crystal; space group; case; theory; remark; result
amorphous HfO2 film surface with an areal OH density of 6.7/nm²; -; "reaction O-H* + Hf(MeCp)2Me2 → O-Hf(MeCp)2Me* + CH4 (Hf(MeCp)2Me2 = dimethylbis(methylcyclopentadienyl)hafnium) at a full inhibitor layer of (dimethylamino)trimethylsilane (bound by SiMe3(NMe2) + H* → SiC3H9* + C2H7N; 2.5 per nm²), A = 1.19 nm², P = 10 Pa"; transition-state theory on ωB97M-V//r2SCAN+rVV10; "not checked against measurements; a surface atom is drawn up, over an unknown barrier; an unconfirmed saddle; one patch of a glass that a learned potential made; with estimated vibrations"; "log10 of the net rate per site in s⁻¹, ignoring competing reactions (150 °C) -23.5; log10 of the net rate per site in s⁻¹, ignoring competing reactions (250 °C) -19.6; log10 of the net rate per site in s⁻¹, ignoring competing reactions (350 °C) -17.0"
amorphous Ga2O3; -; "O vacancy (charge +1; the missing O was bonded to 3 Ga; nearest metals Ga at 1.7 Å, Ga at 2.0 Å, Ga at 2.3 Å, Ga at 3.1 Å and Ga at 3.2 Å)"; LAK on r2SCAN geometries; "not checked against measurements; a learned potential made the glass; this form is never the stable one in HSE06"; "standard deviation of the whole ESR pattern from In, Ga and H hyperfine splittings 130.4 mT; standard deviation of the whole ESR pattern from In, Ga and H hyperfine splittings (without the nucleus that adds most) 4.5 mT; participation ratio of the spin (as a share of a cell of about 180 atoms) 0.025"
gas-phase reaction Cd(NEt2)2 → CdH(NEt2) + EtN=CHMe; -; -; CCSD(T)//PBE0-D3(BJ); not checked against measurements; reaction enthalpy at 298 K 59.0 kJ/mol
isolated neutral Mn–Se atom pair; -; lowest potential curve found, separated-atom asymptote set to zero; scalar-relativistic r2SCAN; not checked against measurements; "interaction energy (1.2 Å apart) 42.11 eV; interaction energy (1.3 Å apart) 25.92 eV; interaction energy (1.4 Å apart) 15.31 eV; interaction energy (1.5 Å apart) 8.308 eV; interaction energy (1.6 Å apart) 3.686 eV; interaction energy (1.8 Å apart) -1.226 eV"
titanium disilicide (TiSi2); Cmcm; Ge at the Si position, 4c silicon site, first neighbor another silicon atom 2.38 Å away; r2SCAN; -; "relaxation volume (216-site supercell) 2.6 Å³; distance from the defect atom to the nearest Si atom 2.44 Å; Bader charge of the Ge defect atom -0.85 e"
alpha-quartz GeO2; P3121; vacancy of Ge, charge -4, atom: O with 2 Ge at 1.75 to 1.92 Å, part of the defect; r2SCAN; -; "Bader charge of O (ground state) -1.24 e; change in the Bader charge of O (from the perfect crystal) 0.02 e"
N at a subsurface interstitial site of Cu(100); -; 1.7 N atoms/nm², lowest-energy site 2.15–4.3 Å below the surface; rev-vdW-DF2; this method missed its lab check on pure metals; "absorption energy (N taken from gaseous NH3 minus 3/2 H2, negative if exothermic) 2.66 eV; energy relative to N on the surface 1.33 eV"
one Ta atom on free-standing monolayer 1H-MoS2 with two neighbouring empty S columns; -; -; HSE06+rVV10 on r2SCAN+rVV10 geometries; "not checked against measurements; leaving the opening costs more; a lower state that displaces an atom of the sheet isn't counted"; barrier to pass through the sheet from its deepest site 1.88 eV
hexagonal gallium nitride; -; N self-interstitial adjacent to B at the Ga position, defect charge +1, total spin 1, approximate point group Cs; r2SCAN on HSE06 geometries; "such values missed their lab check; not corrected for spin contamination"; "zero-field splitting D (spin-spin part only) 16437 MHz; size of the zero-field splitting E (spin-spin part only) 249 MHz"
reaction Ni(dmap)* → Ni(CH3N(CH2)CH2CH(CH3)O)* + H* on Ni(111); -; dmap: 1-dimethylamino-2-propoxide; rev-vdW-DF2; -; "C-H distance in the transition state (breaking bond) 1.59 Å; magnitude of the transition state's imaginary frequency (rigid slab) 929 cm-1; net Bader charge on the adsorbate in the transition state -0.18 e; zero-point correction to the forward barrier -0.20 eV"
zinc-blende InP; F-43m; vacancy of In, net spin 1 μB at charge 0 and 2 μB at charge -1, in a metastable form at charge 0; HISS; "the same atoms are lower as another defect; may be a broken-symmetry spin state; the spin is unsure; the carrier changes its orbital on the way; from an extrapolated curve; such barriers missed their lab check, and real ones can be far lower"; classical capture barrier from the configuration-coordinate curves (hole capture at charge -1) 0.07 eV
gaseous PHMe2; -; name: dimethylphosphine; CCSD(T)//ωB97X-D3(BJ); not checked against measurements; adiabatic ionization energy 8.32 eV
cubic diamond (carbon); -; substitutional Li atom, defect charge +1, 2S = 2, Li in a relaxed off-centre position, n_def = 1×10²⁰ cm⁻³, phonon-carrier scattering not included; r2SCAN + T-matrix and Boltzmann transport; "this method missed its lab check on dopants that give free carriers; leaves out scattering by the defect's spin or reorientation; rough, as an atom is too loosely held to be harmonic"; "reduction of the lattice thermal conductivity at 300 K 73 %; added thermal resistivity at 300 K 1.1 m K/kW"
In dangling-bond defect (two In–As back bonds, one In–O) in the interfacial region of HfO2 on In-terminated InAs(001); -; 0.3 Å into the InAs from interface 1, the upper cation-terminated (001) face of InAs against HfO2, total charge 0, reaction: In• + H2 → In-H + H; r2SCAN+rVV10; "one path at one site in one model; the released atom ends up bonded, not free; an end point may not be fully relaxed; not checked against measurements"; forward barrier 1.28 eV
Co/Si-terminated CoSi(100) with one Si atom 0.6 Å below the surface replaced by Ti; -; -; rev-vdW-DF2; "this method missed its lab check on pure metals; the clean slab may be magnetic"; substitution energy (Ti taken from solid Ti, Si returned to solid Si) -0.09 eV
gas-phase reaction GaH(NMe2)2 → Ga(NMe2)2 + H; -; -; a collision-limit estimate on ωB97M(2)//PBE0-D3(BJ); not checked against measurements; "log10 of an upper bound on the high-pressure rate constant in s⁻¹ (200 °C) -21.4; log10 of an upper bound on the high-pressure rate constant in s⁻¹ (300 °C) -14.7; log10 of an upper bound on the high-pressure rate constant in s⁻¹ (400 °C) -10.1"